Calculated properties

MnNiPdPt (Pmmm, No. 47) by GGA-PBEsol → net spin moment 1.14 μB per atom
MoReS4 (P-6m2, No. 187) by GGA-PBE → net spin moment 0.08 μB per atom
TiVO4 (Cmmm), +1% biaxial strain in the (001) plane by LDA → net spin moment 0.16 μB per atom
AgCoPtRu (Pmmm, No. 47), P = 1.5 GPa by GGA-PBEsol → net spin moment 0.82 μB per atom
FeMgO2 (R-3m, No. 166) by LDA+U → net spin moment 1.00 μB per atom
FePt2 (I4/mmm), on the lattice of FeNi2 by r²SCAN → net spin moment 1.12 μB per atom
PbNi2O3 (Cmmm), at 2 GPa by r²SCAN → net spin moment 0.21 μB per atom
MnFeCoNi (Pmm2) by GGA-PBEsol → net spin moment 0.91 μB per atom; vs expt.: MnFeCoNi (fcc, Fm-3m): saturation moment per atom = 0.19 μB (as-cast, not at 0 K)
MoReTe4 (P-6m2, No. 187), P = 3 GPa by LDA → net spin moment 0.06 μB per atom
TaMnRuAl (F-43m) by RPBE → net spin moment 0.24 μB per atom
γ′-AlNi3 by WC → net spin moment 0.14 μB per atom; vs expt.: saturation moment per atom = 0.0575 μB (L12)
CoCuNi2 (R3m, No. 160) by r2SCAN+rVV10 → net spin moment 0.77 μB per atom